Simulation summary

Formula & Symmetry & Method & Result \\
\hline
Ba2PdAuIn4 & Amm2 & r2SCAN & electric field gradient (EFG) V_zz at gold nuclei 14.6 ×10²¹ V/m²; η of the EFG at Au 0.43 \\
monoclinic CaMgPtGa & C2/m, No. 12 & r2SCAN & electric field gradient (EFG) V_zz at platinum nuclei 11.8 ×10²¹ V/m²; η of the EFG at Pt 0.20 \\